First-principles data

| Compound | Symmetry | Case | Method | Remark | Work function [eV] |
|---|---|---|---|---|---|
| SrZn2AlSi (strontium zinc aluminum silicide) | #107 | (100) surface plane, 6.4 Å film | HSE06 hybrid DFT | - | 3.6 |
| Pd4CuSn | C2/m | (010) surface, 12.9 Å film | SOGGA | - | 4.6 |
| PtTe5 (platinum telluride) | - | slab model of the (100) surface, about 10 Å thick, with Se for the outermost Te | r2SCAN meta-GGA | - | 5.5 |
| WMo2Si6 | Fmmm | (001) surface, 20.3 Å film | DFT (PBEsol) | - | 4.2 |
| CNSc4 | #12 | (010) surface plane, 9.7 Å film | r2SCAN+D3(BJ) | - | 3.1 |
| Ca2AuGe2 (calcium gold germanide) | #12 | (010) surface plane, 6.6 Å film | r2SCAN meta-GGA | - | 3.6 |
| intermetallic TaW4Mo4 | - | slab model of the (100) surface, about 10 Å thick (on the ordered crystal's own axes), with Cr for the outermost Mo | HSE06 hybrid DFT | doubtful: the result may owe much to the strain of another method's geometry | 3.9 |
| intermetallic Hf5In2 | - | slab model of the (100) surface, about 13 Å thick ({211} on the underlying cubic axes), with Nb for the outermost Hf | HSE06 hybrid DFT | - | 3.8 |
| intermetallic Mg3RhCu2In3 | - | slab model of the (10-10) surface, about 13 Å thick (on the ordered crystal's own axes) | AM05 | - | 3.7 |
| GeNiPt5Si2 | #38 | (010) surface plane, 17.3 Å film | HSE06 hybrid DFT | doubtful | 5.0 |
| VCr2Pt8 | Immm | (001) surface, 17.3 Å film | HSE06 hybrid DFT | - | 5.0 |
| AgCu5Zn4 | P4/mmm | (110) surface, 4.2 Å film | r2SCAN meta-GGA | doubtful: the cells may differ in a second way, such as a distortion that only some of them made, so their differences needn't come from the stated change | 4.5 |
| La5GaSe4 | I4/m | (100) surface, 9.6 Å film | HSE06 hybrid DFT | - | 2.5 |
| LaUAs2 (lanthanum uranium arsenide) | #123 | (110) surface plane, 5.9 Å film | HSE06 hybrid DFT | doubtful | 3.5 |
| UCuSb2 | P4/nmm | (101) surface, 11.7 Å film | N12 | - | 4.1 |
| intermetallic Ru2Al3 | #139 | (110) surface plane, 8.7 Å film | r2SCAN meta-GGA | - | 4.6 |
| intermetallic W6Ag | - | slab model of the (110) surface, about 8 Å thick ({521} on the underlying cubic axes), with Ta for the outermost W | r2SCAN meta-GGA | - | 3.7 |
| intermetallic NiCu5 | #12 | (100) surface plane, 7.5 Å film | r2SCAN meta-GGA | - | 4.4 |
| MnAsSe | P21/c | (001) surface, 5.3 Å film | DFT-LDA | - | 4.9 |
| FrCuF3 | I4/mcm | (100) surface, 13.3 Å film | r2SCAN meta-GGA | doubtful | 5.7 |
| intermetallic Ti3Al | #194 | (10-11) surface plane, 16.8 Å film | HSE06 hybrid DFT | - | 3.9 |
| CrB-type GeY | - | (100) surface plane, 10.6 Å film | optPBE-vdW | - | 3.9 |
| NiSbTe | #198 | (001) surface plane, 6.3 Å film | DFT-LDA | - | 4.8 |
| intermetallic YAgAl | #187 | (11-20) surface plane, 11.4 Å film | DFT (PBEsol) | doubtful: the cells may differ in a second way, such as a distortion that only some of them made, so their differences needn't come from the stated change | 3.9 |